First-principles data

With GGA-PBEsol, we obtain for Ni2B(332) in I4/mcm (no spin) a workfunction of 5.14 eV.
Calculations on the (10-12) surface of InZr3N2 in P63/mmc with GGA-PBEsol yield a γ_surf of 1.74 J m⁻².